Q: What does PBE give for BiCs (P2₁/c, monoclinic) (shear strain of +6.75% between the [001] and [010] directions)?
A: The hole mass (harmonic mean over directions) is 0.489 m_e, the energy relative to the unstrained cell is 3.512 meV/atom and the shear stress is 0.330 GPa.

When Au0.5Pt0.5 (alloy) is measured, the band gap is 0 eV (metallic, no gap).
Task: estimate the LDA result for AuPt (R3̄m, rhombohedral).
Answer: computed band gap 0.0 eV

Q: What does r2SCAN give for ZrSi₂N₄ (Pm, monoclinic) (+2% [100] uniaxial strain)?
A: The volume is 12 Å³/atom.

Q: What does PBE give for Cu₂BaO₂ (I4₁/amd, tetragonal) ((100) in-plane biaxial strain of -3%) (remark: doubtful)?
A: The mean in-plane stress, positive in tension is -4.600 GPa.